With rev-vdW-DF2, we obtain for rhombohedral graphite (C) [R-3m] (+0.75% uniaxial strain along [11-20]) an energy relative to the unstrained structure of 1.502 meV per atom and a uniaxial stress (+ tensile, − compressive) of 7.501 GPa. Calculations on Ga7N2P2As3 [Cm] with DFT-HSE06 yield a formation energy per atom of -0.31 eV per atom. With DFT-HSE06, we obtain for Mo2Ba2CO5 [P4/mmm] an elastic modulus C33 of 304.6 GPa, an elastic modulus C44 of 110.7 GPa, a ν (Hill average) of 0.243, a longitudinal wave velocity of the polycrystalline aggregate of 6.995 km/s, an aggregate shear-wave velocity V_S of 4.076 km/s and a θ_D from the mean sound velocity of 569.4 K. With DFT-PBEsol, we obtain for the yttrium cobalt nickel silicide Y2CoNi4Si3 [P-4m2] (4 GPa) a volumetric strain of -2.473 %. Calculations on Rh5Pt4 intermetallic [I4/mmm] with DFT-r2SCAN yield a volume of 14.5 Å³ per atom. With PET-OMat-S (machine-learned potential), we obtain for Ti2Al3Ir3 intermetallic [R-3m] a volume of 15.0 Å³ per atom. Calculations on BaSn2 intermetallic [P6/mmm] with rev-vdW-DF2 yield a formation energy per atom of -0.55 eV per atom. With DFT-PBEsol, we obtain for Ni2FeCo intermetallic [I-4m2] a lowest Γ-point phonon frequency excluding acoustic modes (imaginary reported as negative) of 216.0 cm-1. Calculations on Al2Li2SeS3 [P1] with DFT-HSE06 yield a length of lattice vector a of 5.612 Å, a lattice parameter b of 5.673 Å, a lattice parameter c of 6.491 Å, a ρ of 2.455 g/cm3 and a mean nearest-neighbour (NN) spacing of 2.319 Å. With MACE-MPA-0 (machine-learned potential), we obtain for wurtzite MgTe a lowest Γ-point phonon frequency excluding acoustic modes (imaginary reported as negative) of 36.44 cm-1. With DFT-PBEsol, we obtain for CaSbO3 [R-3] (remark: without LO-TO splitting) a highest optical phonon frequency at Γ of 610 cm-1. With BEEF-vdW, we obtain for Ru5Al6 [Immm] a DOS near E_F (about ±0.4 eV) of 0.761 states/eV per atom.